- aqueous-phase [Cd(C₃H₄N₂)(OH)(H₂O)₄]+, octahedral, singlet, ligand bound by 1 ring N, protonated at ring N; ligand, in any protonation state: imidazole: ωB97M-V/SMD//B3LYP-D4 with no outer waters Cd–N(ring) Wiberg bond index 0.19, Cd-OH bond order (Wiberg) 0.26, Cd–Ow Wiberg bond index (min) 0.06, maximum Cd–OH₂ Wiberg bond index 0.07
- aqueous-phase [Cd(C₂H₂N₃)(H₂O)₅]+, octahedral, singlet, ligand bound by 1 ring N; ligand, in any protonation state: 1,2,4-triazole: ωB97M-V/SMD//B3LYP-D4 with no outer waters Cd–N(ring) Wiberg bond index 0.21, Cd–Ow Wiberg bond index (min) 0.08, maximum Cd–OH₂ Wiberg bond index 0.11
- aqueous-phase [Cd(C₃H₃N₂)(H₂O)₅]+, octahedral, singlet, ligand bound by 1 ring N; ligand, in any protonation state: pyrazole: ωB97M-V/SMD//B3LYP-D4 with no outer waters Cd–N(ring) Wiberg bond index 0.23, Cd–Ow Wiberg bond index (min) 0.08, maximum Cd–OH₂ Wiberg bond index 0.11